Formula & Symmetry & Case & Method & Remark & Result \\
\hline
Al3Sc (scandium trialuminide) & Pm-3m & germanium diffusion by exchange with a vacancy, Al-site substitutional–vacancy pair, vacancy also on the Al site & RPBE on r2SCAN geometries & not checked against measurements; activation energies built on it missed their lab check & activation energy for migration in three dimensions 1.05 eV; peak energy of the highest impurity–vacancy exchange step, measured from the most strongly bound impurity–vacancy pair 0.82 eV \\
bare Mo(110) surface & - & MoOF4 adsorbed on a full inhibitor layer of bis(dimethylamino)dimethylsilane (bound by SiMe2(NMe2)2 → SiC6H17N2* + ½ H2; 2.0 per nm²), less one molecule per cell,, A = 1.54 nm², P = 10 Pa & transition-state theory on r2SCAN+rVV10 & not checked against measurements; with estimated vibrations & log10 of the equilibrium fractional coverage of the molecular (non-dissociated) precursor state at 400 °C, ignoring its reactions 0.0 \\
Pb adatom on free-standing graphene with a H-passivated six-atom pore (one ring missing), one H on each of the 6 rim atoms & - & as-landed position, N_sheet = 72 with PBC & r2SCAN+rVV10 & - & work function Φ from the vacuum level on the atom's side 3.84 eV \\
4H-carborundum & - & beryllium-for-silicon substitution, lowest-energy configuration for each charge state & DD-r2SCAN & not checked against measurements & relaxation volume in charge state -2 with the Fermi level at the valence band maximum -0.3 Å3; ΔV_rel (q = -2, EF = EC) -1.3 Å3; sensitivity of the defect formation energy to biaxial tensile strain in the (001) plane, charge state -2, electron chemical potential at the VBM 73 meV/%; linear coefficient of E_f(ε) for uniaxial stress in the [100] direction, ε > 0 in tension, charge state -2, εF at the VBM 29 meV/% \\
hydrogenated amorphous SiC with 42 atomic percent hydrogen (simulated as Si40C44H60) & - & reaction Si-CH3 + H2 → Si-H + CH4 of one molecule with one Si-CH3 bond, attack at Si in 4-fold C coordination, breaking a typical 1.88 Å bond to C, which has 3 H and 1 Si nearest neighbors and bond angles of 106°, 108° and 120° with that bond & r2SCAN on r2SCAN+rVV10 geometries & the same calculation in r2SCAN+rVV10 missed its lab check on reaction energies; the glass is a bond-switching model & reaction energy (relative to the gas-phase molecule and pristine glass, by-product in the gas phase, negative if exothermic) -0.46 eV \\
amorphous HfO2 with 6.7 OH per nm² & - & reaction O-H* + Hf(MeCp)2Me(OMe) → O-Hf(MeCp)2(OMe)* + CH4 (Hf(MeCp)2Me(OMe) = methoxo(methyl)bis(methylcyclopentadienyl)hafnium) at a full inhibitor layer of acetic acid (bound by AcOH + OH* → C2H3O2* + H2O; 6.7 per nm²), less one molecule per cell,, 1.19 nm² cell, gas at 10 Pa & transition-state theory on ωB97M-V//r2SCAN+rVV10 & not checked against measurements; a lower path may exist; a spectator ligand has slipped on or left its metal; a surface atom is drawn up, over an unknown barrier; an unconfirmed saddle; one patch of a glass that a learned potential made; with estimated vibrations & log10(net TOF / s⁻¹) at 150 °C, without competing reactions -16.8; log10(net TOF / s⁻¹) at 250 °C, without competing reactions -14.5; log10(net TOF / s⁻¹) at 350 °C, without competing reactions -12.9 \\
fluorine substituting for oxygen in amorphous indium gallium zinc oxide (In:Ga:Zn = 3:2:1) & - & EF = EC, with ½F2 and ½O2 as reference states & HSE06 hybrid DFT & a learned potential made the glass; not checked against measurements; some of its traps are shallow in r2SCAN, and may ionise in a larger cell & site-to-site standard deviation of the formation energy in charge state -1 0.59 eV \\
the gas-phase dissociative ionization e⁻ + TiCl(NH2)3 → Ti(NH2)3⁺ + Cl + 2 e⁻ & - & - & CCSD(T)//ωB97X-D3(BJ) & not checked against measurements; some of this molecule's thresholds have a large triples correction & thermodynamic threshold energy at 0 K 11.02 eV \\
N2H4 adsorbed on a (0001) ruthenium surface already carrying 1.9 acetylacetonate groups per square nanometer & - & 1.59 nm² cell, acac: acetylacetonate & RPBE//rev-vdW-DF2 & the same calculation in rev-vdW-DF2 missed its lab check on clean surfaces; the clean surface's cell may differ in width & adsorption energy penalty vs. the clean surface (positive = weaker binding) -0.37 eV \\
Hf0.5Zr0.5O2/SiO2 (IL)/Si(001) & - & model's 17 O atoms bonded to two Zr and one Hf in the amorphous Hf0.5Zr0.5O2 in a stack & PBEsol on HSE06 geometries & atoms' shifts narrowly missed their lab check; one small model of the interface; includes this model's interface dipole & average oxygen 1s binding-energy shift without final-state effects, measured from the mean line position inside the amorphous SiO2 on the channel's upper surface -0.09 eV; minimum initial-state ΔBE(O 1s) vs. the interior average of the amorphous SiO2 on top of the channel -0.48 eV; O 1s initial-state CLS, maximum (ref. mean line inside a-SiO2 on top channel face) 0.30 eV \\
removal of one neutral fluorine atom from gaseous SF3Cl⁻ to leave SF2Cl⁻ & - & - & ωB97M-V//ωB97X-D3(BJ) & not checked against measurements & D(0 K) 2.54 eV \\
rock salt GaN with Lu on 50% of the cation sites & - & stress-free, one quasi-random Ga24Lu24N48 cell & r2SCAN+rVV10 & this method missed its lab check & energy relative to the wurtzite phase 222.7 meV per formula unit \\
Sr3Tl5 & Cmcm & r2SCAN structure, axes b < a < c & r2SCAN + SOC + Boltzmann transport with a constant mean free path & the same calculation in r2SCAN missed its lab check & apparent carrier concentration from the magnitude of the mean Hall coefficient at 295 K 1.77 ×10²² cm⁻³; Hall mobility at 295 K normalized to a 1 nm mean free path 0.834 cm² V⁻¹ s⁻¹ \\
a parallel bilayer of WS2 sliding from AbA BcB to AbA CaC stacking & - & under a vertical pressure of 4 GPa, sites lettered from the bottom, anions in capitals & DFT-LDA & not checked against measurements & monolayer C11^2D 158.4 N/m; monolayer C12^2D 32.1 N/m \\
CoSi2 & Fm-3m & Ru on Co's site & r2SCAN + defect scattering theory & not checked against measurements & Δρ0/c in the dilute limit 6.05 μΩ cm per at.% \\
gaseous Zr(iBu)Cl3 & - & - & PBE0-D3(BJ) & - & Zr-C bond length (central atom to ligand) 2.160 angstrom; shortest Zr-Cl bond length (center to ligand) 2.333 angstrom; largest Zr-Cl separation between central Zr and a ligand Cl 2.346 angstrom; IAO partial charge of the central Zr atom 1.28 e; q_Bader(Zr), central atom 2.29 e \\